Calculated properties

Neutral interstitial oxygen in As₃Ga₇InP₅ (Pm, monoclinic) (32-atom simulation cell, with respect to the elemental phases) was studied in PBEsol+D3(BJ) (remark: doubtful: it includes the strain energy of another functional's geometry), where its formation energy E_f equals -1.2 eV.

Within SOGGA, a neutral vacancy on the scandium sublattice (site 2 of 2) in ordered ScSe₀.₅S₀.₅ (R3m, rhombohedral) (52-atom simulation cell, with respect to the elemental phases) (remark: doubtful: it includes the strain energy of another functional's geometry) is found to have a formation energy E_f of 2.4 eV.

Within PBEsol, a neutral vacancy on the sodium sublattice in Ba₃Bi₂Na₃P (P31m, trigonal) (27-atom simulation cell, with respect to the elemental phases) is found to have a formation energy E_f of 1.3 eV.

A neutral fluorine interstitial in Ag₃F₁₂Sb (P1̄, triclinic) (32-atom simulation cell, with respect to the elemental phases) was studied in SevenNet-0 (machine-learned potential), where its formation energy E_f equals 0.0 eV.

Within vdW-DF-C09, a neutral niobium antisite on the nickel site in Co₄NbNi (F4̄3m, cubic) (24-atom simulation cell, with respect to the elemental phases) (remark: doubtful: it includes the strain energy of another functional's geometry) is found to have a formation energy E_f of -0.9 eV.

Within TM, a neutral iron antisite on the rhodium site in AuFe₂Rh (P4/mmm, tetragonal) (32-atom simulation cell, with respect to the elemental phases) (remark: doubtful: it includes the strain energy of another functional's geometry) is found to have a formation energy E_f of 0.4 eV.

A neutral yttrium antisite on the silver site in AgSnTe₃Y (P2₁/m, monoclinic) (24-atom simulation cell, with respect to the elemental phases) was studied in HSE06 (remark: doubtful: it includes the strain energy of another functional's geometry), where its formation energy E_f equals -1.0 eV.

Within HSE06, a neutral vacancy on the molybdenum sublattice (next to 2 Mo, 4 Nb and 2 Ta) in Mo₅Nb₂Ta (I4/mmm, tetragonal) (32-atom simulation cell, with respect to the elemental phases) (remark: doubtful: it includes the strain energy of another functional's geometry) is found to have a formation energy E_f of 3.8 eV.

A neutral vacancy on the fluorine sublattice in pyrite-type iron(II) fluoride (fluorine-rich, 24 atoms/cell) was studied in PBEsol, where its formation energy E_f equals 4.6 eV.

Within MACE-MPA-0 (machine-learned potential), a neutral vacancy on the tungsten sublattice (next to 4 Ta, 3 Ti and 1 W) in TaTiW₂ (P3̄m1, trigonal) (36-atom simulation cell, with respect to the elemental phases) is found to have a formation energy E_f of 2.9 eV.

A neutral Pd interstitial in Pd12Sn3Bi (P4/mmm) (32-atom cell, from the pure elements) was studied in MACE-MPA-0 (machine-learned potential), where its formation energy E_f equals 3.4 eV.

Within TM, a neutral Rh-on-La antisite (9-fold site) in La8RhGe5 (I-4) (28-atom cell, from the pure elements) (remark: doubtful: it includes the strain energy of another functional's geometry) is found to have a formation energy E_f of 2.0 eV.

A neutral vacancy on the gallium sublattice (next to 2 N) in As₄Ga₅N (Imm2, orthorhombic) (30-atom simulation cell, with respect to the elemental phases) was studied in r²SCAN+SOC (remark: doubtful: it includes the strain energy of another functional's geometry), where its formation energy E_f equals 2.6 eV.

A neutral vacancy on the tantalum sublattice in As₂Ni₇Ta (I4/mmm, tetragonal) (50-atom simulation cell, with respect to the elemental phases) was studied in MACE-MPA-0 (machine-learned potential), where its formation energy E_f equals 2.7 eV.

Within SCAN+rVV10, a neutral vacancy on the titanium sublattice (13-fold site) in Sb₂Ti₆V (P6̄2m, hexagonal) (27-atom simulation cell, with respect to the elemental phases) (remark: doubtful: it includes the strain energy of another functional's geometry) is found to have a formation energy E_f of 2.5 eV.

Within PBEsol, a neutral copper interstitial in As₂AuCuK₄ (C2/m, monoclinic) (32-atom simulation cell, with respect to the elemental phases) is found to have a formation energy E_f of 2.0 eV.

Within r2SCAN, a neutral Ga vacancy (site 1 of 2) in In3Ga2Al3N8 (Cmm2) (32-atom cell, from the pure elements) (remark: doubtful: the cell, or its vacuum, may be too small for this result) is found to have a formation energy E_f of 6.2 eV.

Within MACE-MPA-0 (machine-learned potential), neutral interstitial helium in Fe₆GaMn (P6̄m2, hexagonal) (24-atom simulation cell, with respect to the elemental phases) is found to have a formation energy E_f of 0.8 eV.

A neutral vacancy on the chlorine sublattice (next to 1 Mn) in Cl₆MnNaTl₂ (I4/m, tetragonal) (30-atom simulation cell, with respect to the elemental phases) was studied in HSE06 (remark: doubtful: it includes the strain energy of another functional's geometry), where its formation energy E_f equals 0.5 eV.

A neutral Al-on-Pt antisite in Ca2PtAl3 (P63/mmc) (36-atom cell, from the pure elements) was studied in r²SCAN+SOC (remark: doubtful: it includes the strain energy of another functional's geometry), where its formation energy E_f equals 2.3 eV.

Within PET-OMat-S (machine-learned potential), a neutral vacancy on the rhodium sublattice in CaGe₂PdRh (I4̄m2, tetragonal) (25-atom simulation cell, with respect to the elemental phases) is found to have a formation energy E_f of 1.4 eV.

A neutral vacancy on the bromine sublattice (next to 1 Pt) in Br₆Cs₂HgPt (I4/mmm, tetragonal) (30-atom simulation cell, with respect to the elemental phases) was studied in HSE06 (remark: doubtful: it includes the strain energy of another functional's geometry), where its formation energy E_f equals 2.8 eV.

A neutral vacancy on the selenium sublattice in Cd₂MgSe₄Zn (P4̄2m, tetragonal) (32-atom simulation cell, with respect to the elemental phases) was studied in LDA (remark: doubtful: it includes the strain energy of another functional's geometry), where its formation energy E_f equals 3.2 eV.

Within PBEsol, a neutral vacancy on the molybdenum sublattice in CrMo₂N₄W (P6̄m2, hexagonal) (32-atom simulation cell, with respect to the elemental phases) is found to have a formation energy E_f of 0.5 eV.

Within PET-OMat-S (machine-learned potential), a neutral vacancy on the aluminum sublattice in AlTi₂W (P4/mmm, tetragonal) (32-atom simulation cell, with respect to the elemental phases) is found to have a formation energy E_f of 2.6 eV.

Within HSE06, a neutral Au vacancy in BaAuIn2Ge (I4mm) (25-atom cell, from the pure elements) (remark: doubtful: it includes the strain energy of another functional's geometry) is found to have a formation energy E_f of 1.5 eV.

Within optB88-vdW, a neutral Al-on-La antisite in La2Cu4AlSn3 (P-4m2) (30-atom cell, from the pure elements) (remark: doubtful: it includes the strain energy of another functional's geometry) is found to have a formation energy E_f of 3.8 eV.

Within PBEsol, neutral interstitial copper in ordered Sn₀.₂₅Si₀.₇₅ (Cm, monoclinic) (tin-rich, 40 atoms/cell) (remark: doubtful) is found to have a formation energy E_f of 0.9 eV.

A neutral vacancy on the zirconium sublattice (site 2 of 2) in Cr₂N₅Zr₃ (C2/m, monoclinic) (30-atom simulation cell, with respect to the elemental phases) was studied in r2SCAN, where its formation energy E_f equals 2.2 eV.

Within LDA, a neutral vacancy on the arsenic sublattice (site 1 of 4) in Al₂As₇Ga₅ (I4̄m2, tetragonal) (28-atom simulation cell, with respect to the elemental phases) (remark: doubtful: it includes the strain energy of another functional's geometry) is found to have a formation energy E_f of 3.1 eV.

Within r²SCAN+D3(BJ), a neutral copper antisite on the palladium site (8-fold site) in AgCu₂Pd₃ (P4/mmm, tetragonal) (24-atom simulation cell, with respect to the elemental phases) is found to have a formation energy E_f of 0.0 eV.

A neutral copper antisite on the selenium site in CuKSe (P6₃/mmc, hexagonal) (24-atom simulation cell, with respect to the elemental phases) was studied in MACE-MPA-0+D3(BJ) (machine-learned potential), where its formation energy E_f equals 4.1 eV.